Relaxed structures from a DFT study of the ligand transfer F* + AlCl3 → Cl* + AlFCl2, which hands Cl to a top Zr atom (originally bonded to 5 F and 3 O) on fluorinated monoclinic ZrO2(-111), with 18.0 F per nm²

They can include metastable forms and reference structures, such as a clean host or a free molecule. Learned potentials proposed many of the starting structures, and made any amorphous part.

A slab (AlCl3F48O48Zr36), relaxed in r2SCAN+rVV10 with the first 48 atoms held:
136
Lattice="11.9703 0 0 -4.9808 11.1149 0 0 0 27.5" pbc="T T F"
F 9.416 1.998 6.005
F 3.769 5.708 6.004
F -1.879 9.416 6
F 6.556 1.361 6.582
F 0.907 5.067 6.582
F 7.224 8.771 6.582
F 2.499 2.951 6.812
F 8.819 6.657 6.812
F 3.168 10.36 6.813
F -0.054 2.424 6.918
F 6.268 6.127 6.92
F 0.618 9.832 6.919
F 1.662 0.015 7.116
F 7.983 3.722 7.116
F 2.332 7.427 7.116
F 10.669 0.321 7.457
F 5.018 4.027 7.456
F -0.633 7.733 7.457
Zr 9.733 2.516 7.792
Zr 4.082 6.221 7.793
Zr -1.568 9.925 7.79
O 4.276 0.652 7.855
O -1.375 4.358 7.854
O 4.945 8.062 7.856
Zr 6.382 0.217 8.083
Zr 0.73 3.923 8.081
Zr 7.05 7.628 8.082
Zr 3.832 2.529 8.253
Zr -1.818 6.235 8.253
Zr 4.502 9.94 8.254
F 8.421 0.907 8.529
F 2.77 4.612 8.528
F -2.88 8.319 8.529
Zr 0.496 0.382 8.725
Zr 6.815 4.087 8.724
Zr 1.165 7.793 8.724
F 1.828 2.098 8.913
F 8.149 5.802 8.914
F 2.499 9.507 8.915
O 5.924 2.207 8.965
O 0.273 5.912 8.964
O 6.593 9.617 8.966
O -0.662 2.122 9.224
O 5.658 5.827 9.225
O 0.008 9.533 9.225
O 8.57 3.279 9.473
O 2.92 6.984 9.473
O -2.73 10.69 9.473
O 3.857 2.961 10.196
O -1.797 6.675 10.193
O 4.523 10.378 10.218
O 6.675 0.253 10.544
O 1.002 3.943 10.504
O 7.321 7.661 10.524
O 0.219 0.288 10.845
O 6.548 3.986 10.84
O 0.897 7.704 10.839
Zr 5.552 2.017 11.127
Zr -0.089 5.726 11.12
Zr 6.213 9.441 11.169
O 4.248 0.464 11.292
Zr -0.283 2.364 11.338
O -1.405 4.171 11.299
Zr 6.039 6.072 11.331
O 4.918 7.871 11.316
Zr 0.395 9.78 11.336
Zr 8.618 3.55 11.523
Zr 2.956 7.236 11.541
Zr -2.695 10.948 11.543
O 9.722 1.74 11.566
O 4.075 5.435 11.556
O -1.571 9.149 11.565
Zr 2.773 3.882 11.742
Zr -2.874 7.594 11.743
Zr 8.457 0.16 11.798
O 1.779 1.909 12.02
O 8.104 5.611 12.022
O 2.467 9.311 12.039
O 7.337 1.959 12.41
O 1.662 5.655 12.352
O -3.97 9.375 12.374
O 4.474 2.918 12.68
O -1.172 6.622 12.675
O 5.125 10.327 12.763
O -0.239 2.676 13.395
O 6.07 6.343 13.393
O 0.439 10.074 13.382
O 3.297 7.424 13.648
O 2.656 0.092 13.663
O 8.941 3.761 13.659
O 2.407 3.706 13.884
F 6.482 3.832 13.931
O -3.236 7.392 13.882
F 0.836 7.525 13.941
F 0.169 0.133 13.952
O 3.05 11.11 13.988
Zr 1.515 1.839 14.121
Zr 7.823 5.547 14.13
Zr 2.189 9.215 14.123
F 5.587 1.309 14.376
F -0.089 4.986 14.374
F 6.28 8.673 14.382
Zr 7.647 2.044 14.617
Zr 4.49 3.37 14.635
Zr -1.147 7.062 14.621
Zr 1.969 5.701 14.775
Zr -3.647 9.385 14.793
Zr 5.224 10.786 14.785
O 9.705 1.589 14.854
O -1.532 8.953 14.929
O 4.07 5.251 15.004
Zr -1.401 3.404 15.124
Zr 4.918 7.095 15.102
Zr -0.715 10.811 15.1
F 4.012 9.173 15.306
F 3.286 1.881 15.422
F -2.344 5.542 15.394
F 0.315 2.12 15.729
F 6.675 5.893 15.749
F 1.025 9.604 15.728
F 8.386 3.417 15.948
F 0.214 6.667 16.05
F 2.764 7.156 15.981
F 6.77 10.29 16.037
F -2.751 10.803 16.016
F 5.825 3.015 16.06
F 1.824 4.519 16.26
F 8.27 8.164 16.261
F 7.345 0.937 16.382
F 4.678 0.278 16.854
F 5.276 7.637 16.873
F 4.575 11.058 16.86
Cl -1.058 3.881 17.396
Al 8.159 0.307 17.844
Cl 2.369 9.624 18.49
Cl 8.468 1.888 19.143

A slab (AlCl3F48O48Zr36), relaxed in r2SCAN+rVV10 with the first 48 atoms held:
136
Lattice="11.9703 0 0 -4.9808 11.1149 0 0 0 27.5" pbc="T T F"
F 9.416 1.998 6.005
F 3.769 5.708 6.004
F -1.879 9.416 6
F 6.556 1.361 6.582
F 0.907 5.067 6.582
F 7.224 8.771 6.582
F 2.499 2.951 6.812
F 8.819 6.657 6.812
F 3.168 10.36 6.813
F -0.054 2.424 6.918
F 6.268 6.127 6.92
F 0.618 9.832 6.919
F 1.662 0.015 7.116
F 7.983 3.722 7.116
F 2.332 7.427 7.116
F 10.669 0.321 7.457
F 5.018 4.027 7.456
F -0.633 7.733 7.457
Zr 9.733 2.516 7.792
Zr 4.082 6.221 7.793
Zr -1.568 9.925 7.79
O 4.276 0.652 7.855
O -1.375 4.358 7.854
O 4.945 8.062 7.856
Zr 6.382 0.217 8.083
Zr 0.73 3.923 8.081
Zr 7.05 7.628 8.082
Zr 3.832 2.529 8.253
Zr -1.818 6.235 8.253
Zr 4.502 9.94 8.254
F 8.421 0.907 8.529
F 2.77 4.612 8.528
F -2.88 8.319 8.529
Zr 0.496 0.382 8.725
Zr 6.815 4.087 8.724
Zr 1.165 7.793 8.724
F 1.828 2.098 8.913
F 8.149 5.802 8.914
F 2.499 9.507 8.915
O 5.924 2.207 8.965
O 0.273 5.912 8.964
O 6.593 9.617 8.966
O -0.662 2.122 9.224
O 5.658 5.827 9.225
O 0.008 9.533 9.225
O 8.57 3.279 9.473
O 2.92 6.984 9.473
O -2.73 10.69 9.473
O 3.853 2.945 10.206
O -1.788 6.681 10.19
O 4.51 10.361 10.229
O 1.004 3.958 10.526
O 7.322 7.67 10.546
O 6.683 0.243 10.571
O 0.223 0.297 10.842
O 6.544 3.967 10.84
O 0.9 7.71 10.847
Zr 5.554 2.022 11.161
Zr -0.12 5.742 11.167
Zr 6.203 9.454 11.194
O 4.248 0.475 11.321
Zr -0.284 2.378 11.324
O -1.424 4.165 11.268
Zr 6.037 6.069 11.303
O 4.923 7.861 11.338
Zr 0.415 9.788 11.35
Zr 8.62 3.522 11.513
O 4.051 5.439 11.504
Zr 2.952 7.243 11.534
O -1.554 9.168 11.537
Zr -2.686 10.96 11.517
O 9.724 1.727 11.558
Zr 2.798 3.883 11.748
Zr -2.838 7.592 11.736
Zr 8.49 0.112 11.852
O 1.782 1.915 12.019
O 8.093 5.591 11.978
O 2.465 9.285 12.114
O 1.654 5.668 12.388
O -3.938 9.412 12.387
O 7.336 1.932 12.462
O 4.527 2.969 12.718
O -1.23 6.582 12.708
O 5.139 10.304 12.763
O -0.203 2.807 13.372
O 5.99 6.161 13.371
O 0.522 10.211 13.388
O 3.295 7.386 13.645
O 2.597 0.112 13.682
O 8.877 3.736 13.656
O 8.628 7.379 13.805
O 2.414 3.729 13.91
F 0.163 0.166 14.004
F 0.73 7.543 14.003
Zr 1.477 1.892 14.098
Zr 7.793 5.514 14.055
O 3.069 11.04 14.103
Zr 2.175 9.153 14.228
F 6.334 8.612 14.344
F 6.506 3.757 14.407
F 5.56 1.418 14.522
F -0.136 5.125 14.511
O -1.464 9.046 14.453
O 9.808 1.567 14.609
Zr 7.778 1.949 14.592
Zr -3.543 9.384 14.64
Zr 4.414 3.421 14.748
Zr 1.961 5.777 14.67
Zr -1.309 7.113 14.772
Zr 5.298 10.779 14.942
Zr -0.706 10.851 14.997
Zr -1.397 3.426 15.133
O 3.996 5.336 15.072
Zr 4.959 7.099 15.065
F 4.084 9.114 15.298
F 3.209 1.823 15.409
F 9.505 5.457 15.388
F 0.298 2.148 15.737
F 6.789 6.138 15.721
F 2.393 7.439 15.838
F 0.901 9.684 15.761
F 8.583 3.191 16.038
F 7.031 10.063 16.022
F -2.97 7.991 16.071
F -2.498 10.58 16.075
F 1.711 4.733 16.245
F -0.195 6.965 16.319
F 7.115 1.15 16.437
F 5.182 3.173 16.482
F -1.016 3.921 16.903
F 5.007 7.402 16.922
F 4.747 0.424 16.957
Cl 9.778 0.172 17.209
Al 6.221 0.697 17.913
Cl 1.87 9.955 18.617
Cl 6.101 2.258 19.263

A slab (ClF47O48Zr36), relaxed in r2SCAN+rVV10 with the first 48 atoms held:
132
Lattice="11.9703 0 0 -4.9808 11.1149 0 0 0 27.5" pbc="T T F"
F 9.416 1.998 6.005
F 3.769 5.708 6.004
F -1.879 9.416 6
F 6.556 1.361 6.582
F 0.907 5.067 6.582
F 7.224 8.771 6.582
F 2.499 2.951 6.812
F 8.819 6.657 6.812
F 3.168 10.36 6.813
F -0.054 2.424 6.918
F 6.268 6.127 6.92
F 0.618 9.832 6.919
F 1.662 0.015 7.116
F 7.983 3.722 7.116
F 2.332 7.427 7.116
F 10.669 0.321 7.457
F 5.018 4.027 7.456
F -0.633 7.733 7.457
Zr 9.733 2.516 7.792
Zr 4.082 6.221 7.793
Zr -1.568 9.925 7.79
O 4.276 0.652 7.855
O -1.375 4.358 7.854
O 4.945 8.062 7.856
Zr 6.382 0.217 8.083
Zr 0.73 3.923 8.081
Zr 7.05 7.628 8.082
Zr 3.832 2.529 8.253
Zr -1.818 6.235 8.253
Zr 4.502 9.94 8.254
F 8.421 0.907 8.529
F 2.77 4.612 8.528
F -2.88 8.319 8.529
Zr 0.496 0.382 8.725
Zr 6.815 4.087 8.724
Zr 1.165 7.793 8.724
F 1.828 2.098 8.913
F 8.149 5.802 8.914
F 2.499 9.507 8.915
O 5.924 2.207 8.965
O 0.273 5.912 8.964
O 6.593 9.617 8.966
O -0.662 2.122 9.224
O 5.658 5.827 9.225
O 0.008 9.533 9.225
O 8.57 3.279 9.473
O 2.92 6.984 9.473
O -2.73 10.69 9.473
O 3.852 2.966 10.197
O -1.8 6.671 10.2
O 4.521 10.373 10.2
O 6.656 0.242 10.513
O 1.006 3.947 10.511
O 7.327 7.649 10.517
O 0.224 0.287 10.841
O 6.544 3.994 10.84
O 0.894 7.7 10.839
Zr 5.556 2.02 11.124
Zr -0.092 5.725 11.123
Zr 6.228 9.429 11.128
O 4.251 0.46 11.308
Zr -0.288 2.363 11.339
O -1.397 4.166 11.302
Zr 6.038 6.066 11.342
O 4.923 7.871 11.312
Zr 0.385 9.771 11.338
Zr 8.608 3.543 11.543
Zr 2.957 7.248 11.544
Zr -2.694 10.947 11.543
O 9.719 1.735 11.562
O 4.071 5.443 11.567
O -1.58 9.143 11.569
Zr 8.419 0.177 11.748
Zr 2.768 3.886 11.745
Zr -2.883 7.582 11.756
O 1.774 1.91 12.031
O 8.101 5.608 12.042
O 2.449 9.319 12.035
O 7.319 1.959 12.37
O 1.668 5.665 12.367
O -3.98 9.364 12.373
O 4.469 2.931 12.677
O -1.169 6.634 12.684
O 5.148 10.349 12.685
O -0.267 2.615 13.411
O 6.075 6.326 13.409
O 0.416 10.029 13.406
O 9.009 3.784 13.649
O 2.668 0.085 13.653
O 3.338 7.496 13.655
O 2.397 3.698 13.899
O -3.247 7.389 13.913
O 3.072 11.107 13.902
F 0.182 0.099 13.972
F 6.491 3.806 13.952
F 0.852 7.513 13.962
Zr 1.512 1.821 14.136
Zr 2.183 9.23 14.148
Zr 7.834 5.507 14.161
F 5.547 1.279 14.346
F -0.089 4.969 14.38
F 6.225 8.694 14.353
Zr 4.484 3.371 14.62
Zr -1.15 7.075 14.623
Zr 5.164 10.791 14.627
Zr 7.582 1.979 14.78
Zr 1.953 5.687 14.795
Zr -3.705 9.381 14.799
O 9.688 1.558 15.028
O 4.055 5.254 15.005
O -1.599 8.952 15.011
Zr -1.419 3.386 15.125
Zr 4.913 7.097 15.098
Zr -0.746 10.798 15.098
F 3.295 1.877 15.423
F -2.328 5.571 15.423
F 3.976 9.294 15.424
F 0.352 2.188 15.746
F 6.661 5.892 15.762
F 1.015 9.594 15.758
F 8.318 3.527 15.912
F 2.748 7.179 15.966
F -2.907 10.869 15.968
F 5.815 2.942 16.058
F 0.199 6.657 16.06
F 6.5 10.356 16.065
F 7.416 0.838 16.285
F 1.809 4.536 16.295
F 8.094 8.234 16.297
F 4.56 0.201 16.883
F 5.234 7.617 16.883
Cl -1.147 3.835 17.428
